Calculated properties

a-InGaZnO (In:Ga:Zn = 10:1:1), O atom (neighbours Zn at 1.92 Å (which has 4 O), In at 2.05 Å (5 O), In at 2.15 Å (6 O); 3.11 Å from the defect) at an O vacancy holding two H (charge 0; as two H on metals; the missing O was bonded to 2 Ga and 1 Zn; nearest metals Ga at 1.6 Å, Ga at 2.1 Å, Zn at 2.1 Å, Ga at 3.2 Å and In at 3.5 Å)
functional: HSE06 on r2SCAN geometries
remark: such values missed their lab check; a learned potential made the glass; includes a lasting rearrangement of the glass; the sign means little, as η is near 1
oxygen-17 quadrupolar coupling C_Q: -5.01 MHz
EFG tensor asymmetry: 0.92

monoclinic HfO2 (P21/c), Ba on Hf's site next to C on O's site, charge +1, spin 1/2, on the O site with 3 Hf at a mean 2.08 Å, about C1 symmetry
functional: HSE06 hybrid DFT
remark: this charge is never the stable one
N↑ − N↓ summed over all Ba atoms: 0.01 electrons
N↑ − N↓ summed over all C atoms: 0.63 electrons
N↑ − N↓ summed over all Hf atoms: 0.09 electrons
N↑ − N↓ summed over all O atoms: 0.28 electrons

substrate-free ZrO₂ film 6 cation layers thick, cut parallel to the (111) plane of the monoclinic P21/c crystal, bare slab, 2 Gd_Zr + 1 V_O per 49 Å² cell, Gd in the 2nd cation layer
functional: LDA on r2SCAN+rVV10 geometries
remark: the same calculation in r2SCAN+rVV10 missed its lab check
energy of segregation from the middle of the film (negative if exothermic): -0.562 eV per Gd

amorphous ternary oxide containing gallium and zinc in a mole ratio of 5 to 1, Ga atom (neighbours O at 1.85, 1.87 and 1.92 Å; H at 1.60 Å; nearest metal Ga at 2.80 Å; 1.6 Å from the defect) at an O vacancy holding one H (charge -1; as H on metal; the missing O was bonded to 3 Ga; nearest metals Ga at 1.5 Å, Ga at 1.5 Å, Ga at 1.8 Å, Ga at 3.3 Å and Ga at 3.5 Å)
functional: HSE06 on r2SCAN geometries
remark: such values missed their lab check; a learned potential made the glass; metals trap two of the electrons
⁷¹Ga quadrupolar coupling constant C_Q: -26.3 MHz
EFG tensor asymmetry: 0.53

perovskite cell of 8 SrHfO₃ units with 1 of its strontium atoms replaced by zinc, stress-free, space group Pm
functional: r2SCAN+rVV10
remark: not checked against measurements
effective coordination number (ECoN) of Zn: 3.8
maximum Zn displacement from the ideal position: 0.80 Å
average bond length at the Hf sites: 2.080 Å
shortest Hf bond length: 2.033 Å
effective coordination number (ECoN) of Hf: 5.9
maximum Hf displacement from the ideal position: 0.10 Å

a-InGaZnO (In:Ga:Zn = 5:1:6), Zn atom (bonded to 4 O; 3.74 Å from the defect) at an O vacancy (charge 0; the missing O was bonded to 4 Zn; nearest metals Zn at 1.5 Å, Zn at 1.6 Å, Zn at 1.7 Å, Zn at 2.9 Å and Zn at 3.2 Å)
functional: r2SCAN meta-GGA
remark: not checked against measurements; a learned potential made the glass; with the core hole its sign may differ
ΔE_B(Zn 1s, initial state) with respect to the pristine-film Zn average: 0.21 eV
initial-state zinc 1s core-electron binding energy minus that of the same atom without the defect: 0.01 eV

TiAl3 (I4/mmm), Nb on Ti's site, rich limits set by the pure elements or spontaneous vacancies, ignoring other compounds
functional: r2SCAN meta-GGA
remark: not checked against measurements
solution energy of Nb under Ti-rich conditions, relative to bulk Nb: -0.18 eV
solution energy of Nb under Al-rich conditions, relative to bulk Nb: -1.92 eV

solid Gd(C2H12B2N)3(thf) (C2H12B2N has SMILES [BH3-][N+]([BH3-])(C)C), molecular crystal, space group Pca21, 8 formula units per primitive cell, an ordered model of a disordered crystal
functional: rev-vdW-DF2
average Gd–O bond length: 2.460 Å
average Gd–B bond length: 2.803 Å
shortest nonbonded H...H distance between molecules: 1.91 Å
minimum intermolecular C–H distance: 2.72 Å
minimum intermolecular B–H distance: 2.89 Å

ruthenium metal (P6₃/mmc), interstitial B paired with interstitial C, 96-site supercell, pair separation 3.51 Å, 1 common host neighbor, B coordinated by 6 Ru and C by 6 Ru
functional: r2SCAN meta-GGA
remark: not checked against measurements; may not be converged with the cell's size
E_b (positive if bound): -0.071 eV

cubic Y2O3 (Ia-3), N on O's site next to interstitial H, charge -1, spin 1/2, about C1 symmetry, nucleus: Y with 6 O at 2.24 to 2.39 Å, 3.78 Å from the atom with the most spin
functional: DD-PBE0 on HSE06 geometries
remark: this charge is never the stable one
integrated spin magnetization in the atom's Voronoi volume: 0.142 electrons

the aqueous cleavage of the Ge-Ge bond of Ge(GeH3)(OH)2-GeH3 (a cluster model of germanium) by water, 1 further explicit water, in pure water, direct path with no adduct
functional: PBE0-D3(BJ)/SMD//B3LYP-D4
remark: this method missed its lab check
reactant-complex free energy at 25 °C, referenced to the free reactants: 11.0 kJ/mol
Gibbs energy of the transition state relative to the separated reactants (Ge-O forming, Ge-Ge breaking and H transfer, 25 °C): 152.0 kJ/mol
ΔG of the product complex vs. separated reactants (25 °C): 14.5 kJ/mol

N vacancy near the SiO₂/polar-Al₀.₂₅Ga₀.₇₅N interfaces, 5.9 Å into the Al0.25Ga0.75N from interface 2, the N face, (000-1), of Al0.25Ga0.75N against SiO2, at a site bonded to 2 Al + 2 Ga, Fermi level at the VBM of Al0.25Ga0.75N, against N2 molecules
functional: HISS
remark: one site in one model; not checked against measurements
formation energy for a defect charge of +1: 1.62 eV
formation energy for a defect charge of 0: 5.42 eV
formation energy for a defect charge of -1: 9.32 eV

iridium dioxide (P4₂/mnm), Sᵢ diffusion, S substitutional on an O site by kick-out in the ground state, highest saddle of [001] migration, S coordinated by 3 O + 2 Ir
functional: r2SCAN meta-GGA
remark: rough, from a coarse k-mesh
V_rel: 9.4 Å³

beta-gallium(III) oxide, Ca_Ga–Gaᵢ pair, charge +1, spin 1/2, on the Ga site with 6 O at a mean 2.00 Å, about C1 symmetry, nucleus: O with 4 Ga at 1.90 to 2.11 Å, 2.92 Å from the atom with the most spin
functional: DD-PBE0 on HSE06 geometries
remark: this charge is never the stable one
isotropic hyperfine parameter a for ¹⁷O: -80.0 MHz
A_dip(¹⁷O) (A∥ = A_iso + 2A_dip): -10.2 MHz
¹⁷O C_Q: -2.08 MHz
integrated spin magnetization in the atom's Voronoi volume: 0.070 electrons

zinc-blende GaAs (F-43m), Ga on As's site, net spin 3 μB at charge +1 and 2 μB at charge 0
functional: HSE06 hybrid DFT
remark: the spin is unsure; such values missed their lab check
0 K emission peak width (FWHM) for capture of a CBM electron by the +1 charge state: 0.17 eV

clean Nb(110) surface, etch step CF4(g) → CF (on 3 Nb) + 3 F (each on 3 Nb) (CF4 breaking its C-F bond), simulation cell with a 1.23 nm² cross-section parallel to the surface
functional: RPBE//r2SCAN+rVV10
remark: not checked against measurements
energy of adsorption before the reaction step (negative if bound): 0.10 eV
reaction energy from the separated reactants to the product: -5.70 eV